Simulation summary

DFT-LDA run on ZnTiIr2 in Fm-3m, -2.4% biaxial strain in the (111) plane finished: minimum optical phonon frequency ω_min at the Γ point (imaginary modes negative) = 175.1 cm⁻¹
DFT (PBE) run on RuPdSi4 in R-3m, on the lattice of RuCoSi4 finished: near-Fermi-level density of states (DOS, window half-width ≈ 0.2 eV) = 0.345 states/eV per atom
DFT (PBEsol) run on BaCrSb2 in I4/mmm, at 1.5 GPa finished: calculated band-gap energy = 0.0 eV
SevenNet-l3i5 (machine-learned potential) run on Cu2Ga2HfSnO8 in Imm2 (remark: without LO-TO splitting) finished: highest phonon wavenumber at q = 0 (without LO–TO splitting) = 685 cm⁻¹
DFT (r2SCAN) run on HgMnSSe in R3m finished: near-Fermi-level density of states (DOS, window half-width ≈ 0.4 eV) = 0.257 states/eV per atom, maximum local spin moment = 2.852 Bohr magnetons
DFT (PBE) run on Ag5In3Sn4 in Pmm2 finished: ΔH_f = 0.1 eV/atom
r2SCAN+D3(BJ) run on Hf3TiSe8 in C2/m, +1.5% shear strain between [100] and [010] finished: energy difference ΔE with respect to the unstrained lattice = 0.218 meV atom⁻¹, shear stress component = 0.196 GPa
PET-OMat-S (machine-learned potential) run on Sr2CuO3 in Immm, -2.4% biaxial strain in the (001) plane finished: energy difference ΔE with respect to the unstrained lattice = 9.862 meV atom⁻¹, mean biaxial stress (tension positive) = -4.676 GPa
BLYP run on PbZrO3 in Pm-3m, at 5 GPa finished: B_0 = 168 GPa [experiment: PbZrO3 (Pbam) at ambient pressure: bulk modulus 102 GPa]
DFT (PBEsol) run on galena (PbS) in Fm-3m, +1.5% uniaxial strain along [001], other dimensions held finished: calculated lowest direct band-gap energy E_dir = 0.259 eV [experiment: unstrained PbS (rocksalt, Fm-3m): smallest direct gap 0.41 eV (300 K)]
DFT (PBEsol) run on KRbMn2F6 in Fm-3m, +2.25% biaxial strain in the (001) plane finished: calculated lowest direct band-gap energy E_dir = 2.592 eV
r2SCAN+rVV10 run on ScTeCl, sheet, +2% uniaxial strain along a shortest lattice vector, other dimensions held finished: m_e* = 0.87 m0
DFT (PBE) run on InAlSb2 in P-4m2 finished: harmonic average of the effective mass of holes over crystal directions = 0.061 m0
MS2 run on SbO2 in P42/mnm (remark: doubtful: it includes the strain energy of another functional's geometry) finished: ΔH_f = -1.3 eV/atom [experiment: Sb2O4 (phase not stated): formation enthalpy -209.8 kcal/mol (calorimetry)]
DFT (PBE) run on YGaN2 in P3m1, +2.4% biaxial strain in the (0001) plane finished: cell volume per atom = 16 Å3/atom
PBE+U run on CdZnCl4, 2D sheet finished: calculated band-gap energy = 4.3 eV
DFT (r2SCAN) run on Hf2V2Si3Ge in Pm, +2.4% biaxial strain in the (001) plane, other dimensions held (remark: doubtful) finished: energy difference ΔE with respect to the unstrained lattice = 19.79 meV atom⁻¹
DFT (PBE) run on ZnTiO3 in Pm-3m, at 3 GPa finished: cell volume per atom = 11 Å3/atom
DFT (PBEsol) run on PbAl2HfO6 in Imm2 finished: cell volume per atom = 10 Å3/atom
DFT (PBEsol) run on Ba2BiNbO6 in Amm2 (remark: doubtful) finished: m_e* = 2.59 m0
DFT (PBE) run on NbN in I41md, -1.5% biaxial strain in the (001) plane (remark: without LO-TO splitting) finished: highest phonon wavenumber at q = 0 (without LO–TO splitting) = 579 cm⁻¹
DFT (PBEsol) run on Li2H2SbCl in Pm, at 2.5 GPa finished: calculated band-gap energy = 0.0 eV
DFT (PBE) run on SnGeBi4Te8, 2D sheet, +3% uniaxial strain in its plane, at right angles to a shortest lattice vector, other dimensions held finished: EA = 4.6 eV
WC run on RuNiAl2 in P4/mmm finished: ΔH_f = -0.7 eV/atom